Calculated properties

We ran r²SCAN-D4//ωB97X-D3(BJ) on the gas-phase reaction HfCpCl3 + SiCl(OSiH3)3 → HfCl4 + Si(OSiH3)3(cyclo[CHCHCHCHCH]) (second reactant: a molecular model of a chloride; surface modeled: silica) (remark: not checked against measurements) and found that its reaction enthalpy ΔHr (298 K) is 78.2 kJ mol⁻¹.

When the etch step (*O)3SiF + HCl(g) + H2O(g) → (*O)2SiClF + *OH + H2O(g) (HCl breaking the Si-O back bond, with H2O as the proton's relay) on α-cristobalite SiO2(101) with 4.9 single silanols per nm² (1.63 nm² cell) is calculated with HSE06-D3(BJ)//r²SCAN+rVV10 with a CCSD(T) cluster correction (remark: r2SCAN+rVV10 missed its lab check on barriers; a better way to the gas may need less; a lower adsorbed state, with the proton already passed, may exist), the ΔE_overall (maximum of later-state minus earlier-state energy, incl. desorption) is 1.79 eV.

When CsCl-type MgPd (r2SCAN structure) is calculated with r²SCAN with spin–orbit coupling (remark: the lattice has imaginary phonons at 295 K in one or more functionals), the ρ₀λ figure of merit in the constant-mean-free-path approximation is 8.17 ×10⁻¹⁶ Ω m².

We ran HISS on a-InGaZnO4 containing one V_O (cooling rate = 270 K/ps) (mean over sites) (remark: a learned potential made the glass; not checked against measurements) and found that its lowest single-hop vacancy migration barrier, charge +2 is 0.70 eV.

We ran r²SCAN+rVV10//rev-vdW-DF2 on the reaction SiClOC(CH3)(CHC(CH3)(O))* → SiOC(CH3)(CHC(CH3)(O))* + Cl* on Ni/Si-terminated NiSi(010) (axes b < a < c) (remark: not checked against measurements) and found that its ΔE of reaction with adsorbates at infinite separation is 0.31 eV.

When interstitial C next to interstitial F in diamond cubic Si (space group Fd-3m) (charge 0, spin 1/2, about Cs symmetry, nucleus: Si with 1 C at 1.87 Å and 3 Si at 2.32 to 2.47 Å, 1.87 Å from the atom with the most spin) is calculated with HSE06 (remark: sensitive to the k-mesh; the isotropic part lacks core polarization), the weakest principal silicon-29 hyperfine coupling is 29.6 MHz, the ²⁹Si principal hyperfine coupling constant (intermediate in magnitude) is 30.0 MHz and the largest-magnitude principal component of A(²⁹Si) is 31.4 MHz.

We ran r²SCAN+rVV10//rev-vdW-DF2 on cyclo[C(CHC)CHCHCHCH] adsorbed on Rh(111) precovered with 4.0 CO per nm² (1.01 nm² cell) (remark: the same calculation in rev-vdW-DF2 missed its lab check on clean surfaces; the slab's lower magnetic state isn't used) and found that its formation energy with CH4(g) and H2(g) as reference states is 6.54 eV and its change in adsorption energy relative to the clean surface (positive = weaker binding) is -0.18 eV.

We ran HISS on a near-interfacial As DB site (backed by one In and two Ga) with fluorine added to it in the Al2O3/In0.5Ga0.5As(110) heterostructure (1.0 Å into the In0.5Ga0.5As from interface 2, the lower (110) face of In0.5Ga0.5As against Al2O3) (remark: one site in one model; a metastable level in HSE06; a lower structure may be missing; the passivant doesn't stay bonded at the defect; the defect moves or rebonds away from this site; its depth differs with its charge; the same calculation in HSE06 missed its lab check) and found that its (-1/-2) charge transition level above the VBM of In0.5Ga0.5As is 0.36 eV.

In experiments on Mo (Im-3m), the vacancy formation energy is 3 eV (monovacancy formation enthalpy, positron annihilation). We ran r²SCAN+rVV10 on rescaled r²SCAN geometries on neutral v_Mo in molybdenum (space group #229) (remark: not checked against measurements) and found that its E_f is 3.22 eV.

When a freestanding HfO2 membrane with (-101) faces and 8 cation layers, derived from the monoclinic P21/c polymorph (with 3 NH3 taken up on each face per 35 Å² cell) is calculated with r²SCAN+rVV10 (remark: the same calculation in HSE06 missed its lab check; some molecules are loosely bound and turn easily; sensitive to the arrangement of H; the k-mesh can miss a band edge), the ionization energy (IE) from the bulk VBM to the higher of the two faces' vacuum levels is 4.67 eV and the ionization energy (IE) from the bulk VBM to the lower of the two faces' vacuum levels is 4.16 eV.

When [In(C4H4NO2)(H2O)5]2+ in water (octahedral, singlet, ligand bound by 1 amide N; ligand, in any protonation state: succinimidate) is calculated with B3LYP-D4/C-PCM with 12 explicit outer waters, the mean bond length from In to the ligand's amide N is 2.219 Å, the mean In–O(aqua) distance is 2.206 Å, the count of donated hydrogen bonds to outer-sphere water is 8 and the H-bond count with outer waters (solute as acceptor) is 3.

We ran r²SCAN+rVV10 on a neutral Ge atom on Ga's site in GaN (0001) face covered with adsorbed hydrogen (H on three top atoms in four, 1.05 nm² cell) (remark: the polar slab has an unscreened field; the reference has a trapped carrier, so it depends on that one's depth) and found that its mean length of the Ge atom's bonds to the host (in the top atomic layer (a covered site)) is 1.89 Å, its mean length of the Ge atom's bonds to the host (in the top atomic layer (a threefold site)) is 1.91 Å, its ⟨d(Ge–host)⟩ for Ge in atomic layer 3 is 1.88 Å and its mean length of the Ge atom's bonds to the host (in the fifth atomic layer) is 1.88 Å.

When the gas-phase ligand exchange MoO2I2 + SiH2Cl2 → MoO2ClI + SiH2ClI is calculated with transition-state theory with Eckart tunneling on CCSD(T)//ωB97X-D3(BJ) (remark: not checked against measurements; its basis overbinds saddles with such heavy atoms, so the barrier is probably too low), the log10 of the high-pressure-limit rate constant (cm³ molecule⁻¹ s⁻¹) at 100 °C is -30.4, the log10 of the high-pressure-limit rate constant (cm³ molecule⁻¹ s⁻¹) at 200 °C is -27.1, the log10 of the high-pressure-limit rate constant (cm³ molecule⁻¹ s⁻¹) at 300 °C is -25.0 and the log10 of the high-pressure-limit rate constant (cm³ molecule⁻¹ s⁻¹) at 400 °C is -23.5.

We ran ωB97X-D3(BJ) on the gas-phase reaction CH3CH2SH + SiCl(OSiH3)3 → HCl + Si(OSiH3)3(SCH2CH3) (second reactant: a molecular model of a chloride; surface modeled: silica) and found that its singlet TS entropy relative to isolated reactants (T = 298 K, p = 1 bar) is -230.3 J/(mol K) and its ZPE contribution to ΔH‡ relative to the separated reactants on the singlet surface is 6.4 kJ mol⁻¹.

We ran PBEsol on Cl hopping between interstitial positions in anatase (titanium dioxide) (path: the lowest for long-range travel within one plane, charge -1) (remark: not checked against measurements) and found that its migration energy barrier is 0.54 eV.

When a full inhibitor layer of C6H6 (bound by C6H6 → C6H6*) on Ru (0001), bare (1.57 nm² cell, 2.5 molecules per nm²) is calculated with rev-vdW-DF2//r²SCAN+rVV10 (remark: r2SCAN+rVV10 missed its lab check on layers' densities and losses), the average ΔE of reaction per molecule is -2.04 eV and the reaction energy for returning the most weakly bound molecule to the layer is -1.62 eV.

We ran PBE0-D3(BJ)//ωB97X-D3(BJ) on the product complex of the gas-phase reaction Al(CH3)3 + SiH(OSiH3)3 → AlH(CH3)2 + Si(CH3)(OSiH3)3 (singlet; second reactant: a molecular model of a hydride; surface modeled: silica) (remark: not checked against measurements) and found that its enthalpy change from the free reactants at 298 K is -91.7 kJ mol⁻¹.

We ran rev-vdW-DF2//r²SCAN+rVV10 on the reaction [C5H7O2]* + HfCl4 → Cl* + [C5H7O2]HfCl3* at a full inhibitor layer of acetylacetone (enol) (bound by Hacac → C5H7O2* + ½ H2; 2.7 per nm²) on W (110), bare (1.48 nm² cell) (remark: not checked against measurements) and found that its reaction energy before product desorption, relative to the separated reactants is 0.08 eV.

When a Zn atom (bonded to 4 O at 1.93 to 2.01 Å) in In-Ga-Zn oxide (amorphous, 5:1:3 metal atomic ratio) (defect-free, quenched sample 4) is calculated with HSE06 on r²SCAN geometries (remark: such values missed their lab check; a learned potential made the glass; the sign means little, as η is near 1), the ⁶⁷Zn NMR quadrupolar coupling parameter C_Q is -13.5 MHz.

When NH3* + F* → NH2* + HF* on Si-terminated NiSi2(111) is calculated with harmonic transition-state theory on r²SCAN+rVV10//rev-vdW-DF2 (remark: the same calculation in rev-vdW-DF2 missed its lab check on barriers; a lower minimum than the products' lies just after the saddle; no saddle was found on the path), the log10(k_rev/s⁻¹) at 300 °C, per site at unit coverages is 13.1.

We ran r²SCAN + transition-state theory with r²SCAN vibrations on yttrium monosilicide (space group #63) (0.2 at.% excess Si) (remark: this method missed its lab check on diffusion in compounds; a lower path may exist) and found that its Ea of Y net-transport diffusivity (not tracer) at 300 °C, ∥ c is 2.02 eV, its base-10 logarithm of the net-transport diffusion coefficient of yttrium along [001], as distinct from its tracer value, in cm²/s at 100 °C is -32.6, its base-10 logarithm of the net-transport diffusion coefficient of yttrium along [001], as distinct from its tracer value, in cm²/s at 300 °C is -23.1, its base-10 logarithm of the net-transport diffusion coefficient of yttrium along [001], as distinct from its tracer value, in cm²/s at 400 °C is -20.5, its D0 of Y for net transport (not tracer), ∥ c is 4e-06 cm²/s and its activation volume for net-transport (non-tracer) diffusion of Y along the c axis is 1.14 atomic volumes.

When interstitial O in amorphous Ga-Zn oxide (Ga:Zn = 1:2) (at a site where it rests at charge 0 as a peroxide ion, with O bonded to Ga at 1.95 Å, Zn at 2.07 Å, Zn at 2.25 Å, and O bonded to Zn at 2.07 Å, Zn at 2.09 Å, Fermi level at the conduction band minimum, against ½O2) is calculated with r²SCAN (remark: a learned potential made the glass; not checked against measurements, and a related check on crystals missed; a single hole may be bound too weakly; one site in one model), the formation energy at charge -1 is -0.72 eV.

When the gas-phase reaction Si(NMe2)2(OH)2 → Si(NMe2)(OH)2 + NMe2 is calculated with a collision-limit estimate on PBE0-D3(BJ) (remark: not checked against measurements), the common logarithm of an upper bound on the high-pressure-limit rate constant in s⁻¹ at 200 °C is -23.6, the common logarithm of an upper bound on the high-pressure-limit rate constant in s⁻¹ at 300 °C is -16.0 and the common logarithm of an upper bound on the high-pressure-limit rate constant in s⁻¹ at 400 °C is -10.7.

When a surface Ti atom (bonded to 8 Si, and to Cl of the adsorbate; 0.1 Å above the adsorbate-free surface's top heavy atom) beside reacted Si2Cl6 (split into Cl2Si2 (on Si and Ti), 3 × Cl (on Ti) and Cl (on Si and Ti)) on bare C54-TiSi2(001) (coverage 0.64 per nm²) is calculated with r²SCAN on r²SCAN+rVV10 geometries (remark: the thin slab distorts; the surface is metastable, as it has a lower form; other products may be lower), the initial-state Bader charge of Ti (no core hole) is 1.38 e and the final-state Bader charge of Ti, including the core-hole charge is 0.98 e.

When interstitial Ni in rutile SnO2 (space group P42/mnm) is calculated with r²SCAN with HSE06 band edges (remark: a lower state may be missing; a further charge may be stable), the maximum stable charge state, q_max is 3 e and the lowest charge state that is stable is 1 e.

When gaseous InMeEt (name: ethyl(methyl)indium) is calculated with binary-encounter-Bethe (BEB) theory on Hartree-Fock orbitals with an ωB97M-V threshold (remark: not checked against measurements), the Maxwellian-averaged ionization rate coefficient at an electron temperature of 2 eV is 9.9e-16 m³/s, the Maxwellian-averaged ionization rate coefficient at an electron temperature of 3 eV is 5e-15 m³/s, the Maxwellian-averaged ionization rate coefficient at an electron temperature of 5 eV is 2.4e-14 m³/s and the Maxwellian-averaged ionization rate coefficient at an electron temperature of 10 eV is 1e-13 m³/s.

We ran HSE06 on r²SCAN geometries on an O atom (neighbours Ga at 1.81 Å (which has 3 O), In at 2.07 Å (5 O), In at 2.17 Å (6 O); 2.75 Å from the defect) at an O vacancy (charge +1; the missing O was bonded to 2 Ga and 1 Zn; nearest metals Ga at 1.7 Å, Ga at 1.8 Å, Zn at 2.0 Å, Ga at 2.7 Å and Zn at 3.4 Å) in In-Ga-Zn oxide (amorphous, 1:3:2 metal atomic ratio) (remark: a learned potential made the glass; this form is never the stable one in HSE06) and found that its local s spin magnetization inside the PAW sphere is 0.004 electrons and its p-projected spin density integrated over the atomic PAW sphere is 0.039 electrons.

When SiClF2* → SiClF* + F* on the Mo/Si-terminated (110) surface of tetragonal MoSi2 is calculated with r²SCAN+rVV10//rev-vdW-DF2 (remark: not checked against measurements), the ΔE of reaction with adsorbates at infinite separation is 0.83 eV.

When an O atom (bonded to 4 Ga at 1.85 to 2.06 Å) in amorphous Ga2O3 (defect-free, quenched sample 3) is calculated with LAK on r²SCAN geometries (remark: such values missed their lab check; a learned potential made the glass), the nuclear quadrupole coupling constant C_Q of ¹⁷O is 3.05 MHz.

When Ta(NtBu)(NEt2)3 adsorbed on β-Si3N4(0001) with 6.0 OH and 6.0 NH per nm² (coverage 0.67 per nm², reacted: TaC16H40N4 (with H from the surface, unbound)) is calculated with r²SCAN+rVV10 (remark: not checked against measurements; the surface is metastable, as it has a lower form; other products may be lower), the reactive adsorption energy relative to the gas-phase molecule (negative = exothermic) is -1.42 eV.

We ran r²SCAN on GaN (wurtzite), Y content 4.17% of cation sites (stress-free, one quasi-random Ga46Y2N48 cell) (remark: the same calculation in r2SCAN+rVV10 missed its lab check) and found that its high-frequency relative permittivity ε∞ perpendicular to c is 5.48 and its out-of-plane optical dielectric constant (parallel to c) is 5.63.

When gaseous CH3CF3 (name: 1,1,1-trifluoroethane) is calculated with ωB97M-V//ωB97X-D3(BJ), the F 2p weight in the hole orbital created by vertical ionization is 55 %, the C 2p weight in the hole orbital created by vertical ionization is 34 %, the H 1s weight in the hole orbital created by vertical ionization is 5 % and the hole-orbital RMS radius (vertical ionisation) is 1.5 Å.